Simulation summary

Gd2NHCl2 [Pccm] by PBE -> density 6.11 g/cm³, energy above competing phases 10 meV/atom, cohesive energy 4.69 eV/atom
TiMn4BeGa2 [R3m] by r2SCAN -> density 6.29 g/cm³, cohesive energy 3.53 eV/atom, states at Fermi level 0.76 per eV per atom
FeVMoO7 [P-1] by r2SCAN -> density 3.66 g/cm³, cohesive energy 5.61 eV/atom
La2AgFeO6 [P21/c] by r2SCAN+U -> density 6.88 g/cm³, energy above competing phases 53 meV/atom
Cr2RuP [I-42m] by PBE -> density 8.01 g/cm³, energy above competing phases 81 meV/atom, cohesive energy 4.91 eV/atom, states at Fermi level 1.04 per eV per atom
Cs3As7 [P-1], no spin by r2SCAN+rVV10 -> density 4.17 g/cm³, cohesive energy 2.87 eV/atom
Cs2AgBiF11 [P1] by r2SCAN+rVV10 -> density 4.76 g/cm³, energy above competing phases 56 meV/atom, cohesive energy 3.20 eV/atom
K2YIO6 [Fm-3m] by PBE -> density 4.51 g/cm³, energy above competing phases -42 meV/atom, cohesive energy 4.27 eV/atom
SrAgP [P63/mmc] by PBEsol -> density 5.57 g/cm³
CaMg2Cu3As3 [Amm2] by HSE06 -> density 5.40 g/cm³, energy above competing phases 37 meV/atom
NpOCl4 [I4/m] by r2SCAN+rVV10 -> density 4.22 g/cm³, energy above competing phases 25 meV/atom, cohesive energy 4.11 eV/atom
Rb4MgHgTe4 [I222] by PBE -> density 4.18 g/cm³, energy above competing phases -49 meV/atom, cohesive energy 2.35 eV/atom